Computed values

formula, space group, case, theory, result, measured
Ti3N2, P-3m1, -, DFT-r2SCAN, volume 11 A^3/atom, -
Sb6O8Te, #148, -, DFT-HSE06, theoretical band gap 2.5 eV, -
LuTi7N8, Fm-3m, -, DFT-r2SCAN, shear elastic modulus 190 GPa; Young's modulus of elasticity 464 GPa, -
Pt2Te3, R-3m, -, r2SCAN+D4, volumetric mass density 10.64 g/cm3; decomposition energy ΔEd (compound minus competing phases) -2 meV atom⁻¹; DOS at the Fermi level 0.26 per eV per atom, -
diamond cubic Si, Fd-3m, (111) surface, r2SCAN+rVV10, surface energy per unit area 1.9 J m-2, "surface energy = 1.23 J/m² (diamond, single crystal, (111) face)"
Ba2Rh3, #64, -, DFT-r2SCAN, B0 61 GPa, -
Cs2Li2HfSe4, C222, -, r2SCAN+rVV10, formation energy per atom -1.5 eV/atom, -
CuCd2GaTe4, #121, -, r2SCAN+rVV10, lowest formation energy of an AB + BA antisite defect pair 0.08 eV, -